{"formula": "tetragonal ScPtPd2 intermetallic", "sg": "P4/mmm, tetragonal", "xc": "mBEEF", "volume [Å³/atom]": 15.5}